DFT results

[DFT-r2SCAN] Ca2CuGa2 (space group C2/m): permittivity at 633 nm (ε1) = -7.3, permittivity at 633 nm (ε2) = 16
[DFT-HSE06] CsCu2Mn3Te6 (space group C2/m, No. 12): calculated band gap = 0.00 eV
[DFT-r2SCAN] Cs2KPd3F12 (space group C2): nearest neighbours (Pd–F) = 1.91 Å, nearest neighbours (K–F) = 2.70 Å, nearest neighbours (Cs–F) = 2.85 Å
[DFT-r2SCAN] Cs3LuSb2O6 (space group P-3m1): r2SCAN gap without the coupling = 2.99 eV
[DFT-r2SCAN] AgP2 (space group P21/c): hole mass (along b) = 0.24 m_e, hole mass (at 9° from the normal to the ab plane) = 0.29 m_e, hole mass (at 9° from a) = 1.6 m_e
[r2SCAN+rVV10 shifted to the HSE06 gap] C6H6OS4 (space group Cc, No. 9): refractive index at 589 nm (along b) = 1.78, refractive index at 589 nm (nearly perpendicular to the ab plane) = 2.05, refractive index at 589 nm (at 4° from a) = 2.08
[DFT-r2SCAN] cubic perovskite BaH3Li: field gradient Vzz (Li) = 0.00 ×10²¹ V/m², field gradient Vzz (Ba) = 0.00 ×10²¹ V/m², field gradient Vzz (H) = 0.105 ×10²¹ V/m², field gradient's asymmetry (H) = 0.00, quadrupole coupling size (H) = 0.0073 MHz, highest NQR line (H) = 0.0055 MHz
[DFT-r2SCAN] Pt2Se3Tl (space group P-3m1, No. 164): elastic constant (C11) = 104 GPa, elastic constant (C12) = 34.4 GPa, elastic constant (C13) = 17.8 GPa, elastic constant (C33) = 23.1 GPa, elastic constant (C44) = 12.3 GPa, elastic constant (C14) = 6.1 GPa
[r2SCAN+rVV10] CdEu3O (space group Pm-3m, No. 221): electrons per atom (filled shells, O 2p) = 4.8, band centre from the Fermi level (filled shells, O 2p) = -4.73 eV
[DFT-r2SCAN] GeTiTm (space group P4/nmm, No. 129): unscreened plasma energy of free electrons = 2.82 eV, least unscreened plasma energy over polarisations = 1.60 eV, lowest plasmon = 16.02 eV, sunlight absorbed by an opaque piece = 52 %, daylight through a 10 nm film = 24 %, width of hyperbolic range = 0.00 eV
[r2SCAN+rVV10] K3NpSe4 (space group P2/c): sizes of spin moments (with spin-orbit coupling, Np) = 2.44 μB, sizes of spin moments (with spin-orbit coupling, Se) = 0.13 μB
[DFT-HSE06] C24H20N4 (space group I-42m, No. 121): calculated band gap = 3.90 eV